Computed values

Be4BPS4 (#31), Li incorporated on the Be sublattice
functional: the study of a defect (r²SCAN, against HSE06's band edges, with one trapped carrier's self-interaction removed)
defect's formation energy in mid-gap, under the growth that favours it: 0.56 eV

SnSb2I2 (#164), H interstitial
functional: the study of a defect (r²SCAN+rVV10, against HSE06's band edges)
defect's formation energy in mid-gap, under the growth that favours it: 0.84 eV

Mg2TeSe (#122), As incorporated on the Se sublattice
functional: the study of a defect (r²SCAN, against HSE06's band edges)
defect's formation energy in mid-gap, under the growth that favours it: 0.88 eV

wadsleyite (Mg2SiO4), N incorporated on the O sublattice
functional: the study of a defect (r²SCAN, against HSE06's band edges)
defect's formation energy in mid-gap, under the growth that favours it: 2.60 eV

SiO2 (C2/c), interstitial Cu
functional: the study of a defect (r²SCAN, against HSE06's band edges)
defect's formation energy in mid-gap, under the growth that favours it: 2.94 eV
mid-gap cost of interstitial Cu from its element: 2.94 eV

Zn2SnS4 (#82), Ag incorporated on the Zn sublattice
functional: the study of a defect (r²SCAN, against HSE06's band edges, with one trapped carrier's self-interaction removed)
defect's formation energy in mid-gap, under the growth that favours it: 0.43 eV

Zr2O2SeS (#99), H interstitial
functional: the study of a defect (r²SCAN+rVV10, against HSE06's band edges)
defect's formation energy in mid-gap, under the growth that favours it: 2.01 eV

Ca4CdO5 (#12), Na incorporated on the Ca sublattice
functional: the study of a defect (r²SCAN, against HSE06's band edges, with one trapped carrier's self-interaction removed)
defect's formation energy in mid-gap, under the growth that favours it: -0.55 eV

Ca9Sb2(BO3)3As (#193), N incorporated on the O sublattice
functional: the study of a defect (r²SCAN, against HSE06's band edges, with one trapped carrier's self-interaction removed)
defect's formation energy in mid-gap, under the growth that favours it: 0.93 eV

Bi3SeBr7 (#156), Pb incorporated on the Bi sublattice
functional: the study of a defect (r²SCAN+rVV10, against HSE06's band edges, with one trapped carrier's self-interaction removed)
defect's formation energy in mid-gap, under the growth that favours it: 0.91 eV

beta-Be3N2, Cu interstitial
functional: the study of a defect (r²SCAN, against HSE06's band edges, with one trapped carrier's self-interaction removed)
defect's formation energy in mid-gap, under the growth that favours it: 5.94 eV
mid-gap cost of interstitial Cu from its element: 5.94 eV

CsHgCl3 (#145), S incorporated on the Cl sublattice
functional: the study of a defect (r²SCAN+rVV10, against HSE06's band edges)
defect's formation energy in mid-gap, under the growth that favours it: 1.29 eV

WPN (#186), H interstitial
functional: the study of a defect (r²SCAN, against HSE06's band edges)
defect's formation energy in mid-gap, under the growth that favours it: 2.25 eV

LiNbIrAl (#216), H interstitial
functional: the study of a defect (r²SCAN+rVV10, against HSE06's band edges)
defect's formation energy in mid-gap, under the growth that favours it: 1.37 eV

Sn2SeI2 (#166), H interstitial
functional: the study of a defect (r²SCAN+rVV10, against HSE06's band edges)
defect's formation energy in mid-gap, under the growth that favours it: 1.46 eV

IrSbPS4Br3 (P-1), Mg on Ir's site
functional: the study of a defect (r²SCAN+rVV10, against HSE06's band edges, with one trapped carrier's self-interaction removed)
defect's formation energy in mid-gap, under the growth that favours it: 0.37 eV